First-principles data

TaFeSi [Pnma, #62], (100) face, film 12.2 angstroms in thickness by PBEsol => magnetic moment per atom 0.1 μB per atom